When InGaZnO4 in the R3m structure with 11.1% Lu occupancy of the Zn positions (dopant density 1.4×10²¹ cm⁻³) (Ga and Zn ordered into separate layers, periodic impurities in the neutral charge state, lattice vectors from r2SCAN before doping, SOC off) is calculated with LAK on r2SCAN geometries (remark: not checked against measurements), the dopant-induced VB edge shift (host-core reference) is -0.175 eV, the spectral weight P_Km(k) of the valence band edge state is 80 %, the Lu character at the top of the valence band is 0.7 %, the host-core-aligned shift of the conduction band minimum (CBM) with doping is 0.005 eV, the conduction-band-edge spectral weight after doping is 99 % and the proportion of the CBM wavefunction residing on Lu is 1.5 %.
We ran r2SCAN on a Zn atom (bonded to 4 O at 1.94 to 2.03 Å) in amorphous In-Ga-Zn oxide (In:Ga:Zn = 1:4:1) (defect-free, quenched sample 6) (remark: such values missed their lab check; a learned potential made the glass) and found that its C_Q(⁶⁷Zn) is -18.5 MHz and its EFG asymmetry parameter η is 0.47.
We ran transition-state theory on rev-vdW-DF2//r2SCAN+rVV10 on the reaction N-SiH2(NEt2)* + N2H4 → N-SiH2(NHNH2)* + HNEt2 (co-reactant's ligand exchange; following N-H* + SiH2(NEt2)2 → N-SiH2(NEt2)* + HNEt2; the grafted Si is bonded to one NH of the surface) on β-Si3N4(0001) with respective NH2 and NH surface densities of 6.0 and 6.0 nm⁻² (periodic cell with a 1.50 nm² cross section) (remark: r2SCAN+rVV10 missed its lab check on barriers) and found that its lg(r/s⁻¹) per vacant site for reaction from the gas phase at 100 °C and 1 Torr is -10.3, its lg(r/s⁻¹) per vacant site for reaction from the gas phase at 200 °C and 1 Torr is -7.8, its lg(r/s⁻¹) per vacant site for reaction from the gas phase at 300 °C and 1 Torr is -6.1, its lg(r/s⁻¹) per vacant site for reaction from the gas phase at 400 °C and 1 Torr is -4.9, its log10(k/s⁻¹) from the adsorbed state at 100 °C is -4.4 and its log10(k/s⁻¹) from the adsorbed state at 200 °C is -0.9.
When the S-vacancy pair (S_O–V_Si) in α-quartz silicon dioxide (charge +1, spin 1/2, about C1 symmetry, nucleus: S with 2 O at 1.57 to 1.59 Å, part of the defect and with the most spin) is calculated with HSE06 (remark: this charge is never the stable one; the sign means little, as η is near 1), the e²Qq/h of ³³S is 37.6 MHz and the EFG asymmetry parameter η is 0.98.
When a suspended 1.06 nm diameter [2-1-10]-oriented nanowire of Al3Cu2 in P-3m1 (Al15Cu10 per period, 25 atoms in total) is calculated with RPBE on rescaled r2SCAN geometries (remark: this method missed its lab check on elements' work functions; run without spin, though it may be magnetic), the work function is 4.21 eV.
We ran PBEsol on the band of the W-F stretch of F bonded to W (one mode per cell) at the reacting site after the step WF6 → WF5* + F* on adsorbate-free Mo(110) (lateral cell size 1.1 nm²) (remark: not checked against measurements; the product may have lower forms) and found that its absolute IR intensity A per cell (E-field perpendicular to the surface) is 110 km/mol.
When a Pca2_1 ZrO2 (011) slab in vacuum (8 cation layers) (c as the polar axis, uptake of 1 H2O per surface in a 38 Å² cell) is calculated with PBEsol on r2SCAN+rVV10 geometries (remark: the same calculation in r2SCAN+rVV10 missed its lab check; includes the effect of the field from its faces' net charge; the bare film is only metastable; it may have no barrier to the lower form; only metastable), the mean H2O uptake energy per molecule, relative to the adsorbate-free film (negative if downhill) is -1.722 eV.
We ran r2SCAN+rVV10 on initially bare Ge(100), with buckled dimers (p(2×2)), after adsorbing 1.6 I per nm² (1.28 nm² cell) (remark: from a provisional projection) and found that its ⟨ICOHP⟩ of intact Ge–Ge back bonds, before modification, surface Ge sites taking up 1 added I is -4.86 eV and its ⟨ICOHP⟩ of intact Ge–Ge backbonds, after modification, surface Ge with 1 added I is -4.85 eV.
When interstitial B at the coincidence interface of tetragonal MoSi2(110) with Ru(0001) (most stable interstitial site, one solute atom per 1.24 nm², matched at 7:19 surface cells, rotated by 4.2°, Ru strained by 1.6% and 1.3%) is calculated with r2SCAN (remark: not checked against measurements; an idealized interface, with no sites tried inside the Ru), the segregation energy relative to an interstitial site in bulk MoSi2 (negative = favourable) is -1.75 eV.
We ran B2GP-PLYP-D3(BJ)//ωB97X-D3(BJ) on the gas-phase ion-pair formation e⁻ + MgCp(iPr) → MgCp⁻ + iPr⁺ + e⁻ (remark: not checked against measurements) and found that its thermochemical threshold E_th(0 K) is 8.57 eV.
When MeOH adsorbed on fluorinated rutile GeO2(110), with 5.6 terminal F and 5.6 bridging F per nm² (adsorbed without dissociation, 0.93/nm²) is calculated with r2SCAN+rVV10 (remark: the gap nearly closes, so it's sensitive to the cell and method), the surface deformation energy is 0.03 eV, the adsorbate contribution to the deformation energy is 0.00 eV, the adsorbate-surface interaction energy relative to the deformed fragments is -0.48 eV, the change in nonlocal dispersion energy on adsorption is -0.16 eV, the change in zero-point energy upon adsorption is 0.05 eV and the maximum harmonic frequency of the adsorbate is 3776 1/cm.
When amorphous Ru50Ti50 with one Ru atom replaced by Zr (averaged over the different sites) is calculated with RPBE on r2SCAN geometries (remark: not checked against measurements; a learned potential made the glass), the E_sub with μ_Zr and μ_Ru set to the bulk elements is 0.65 eV.
We ran r2SCAN on an extra Ir atom in amorphous Ta3N5 (charge -1, mean over cells' lowest sites) (remark: a learned potential made the glass; charge or spin leaves the guest in some cells) and found that its atoms-in-molecules (AIM) charge on Ir is 0.22 e and its total spin moment of the cell is 0.0 μB.
We ran HSE06 + one-dimensional multiphonon theory on a P vacancy in zinc-blende gallium(III) phosphide in F-43m (M_tot = 1 μ_B at q = -2, M_tot = 0 μ_B at q = -3) (remark: one charge is never the lowest (negative U); the same atoms are lower as another defect; the carrier changes its orbital on the way; such values missed their lab check badly, and real capture can be far faster) and found that its direct non-radiative multiphonon capture cross-section for electrons at 300 K, defect initially in charge state -2 is 2.3e-19 cm², its direct non-radiative multiphonon capture cross-section for electrons at 150 K, defect initially in charge state -2 is 1.3e-20 cm², its direct non-radiative multiphonon capture cross-section for electrons at 450 K, defect initially in charge state -2 is 7.2e-19 cm², its direct multiphonon rate coefficient for electron capture at T = 300 K into the defect with initial charge q = -2 is 4.3e-12 cm³/s and its apparent activation energy for thermally activated electron capture, from σ_n(T) near 300 K, capture at charge -2 is 0.08 eV.
We ran HSE06 on the La-Zr pair (La_Hf–Zr_Hf) in monoclinic hafnia in P2_1/c (charge +2, spin 3/2, about C1 symmetry, nucleus: O with 3 Hf at 2.13 to 2.28 Å and 1 O at 2.37 Å, with the most spin) and found that its ¹⁷O HFC principal value A_ii (lowest in magnitude) is 25.1 MHz, its ¹⁷O A-tensor eigenvalue of intermediate magnitude is 25.2 MHz, its ¹⁷O A-tensor eigenvalue of largest magnitude is -95.6 MHz and its core-polarization contribution to the ¹⁷O isotropic hyperfine coupling constant is 34.2 MHz.
We ran HSE06 on r2SCAN geometries on an extra Ni atom in amorphous La2Hf2O7 (mean over cells' lowest sites) (remark: not checked against measurements; a learned potential made the glass) and found that its (3+/2+) CTL above the VBM is 0.97 eV, its (2+/+) CTL above the VBM is 2.72 eV and its (+/0) CTL above the VBM is 3.73 eV.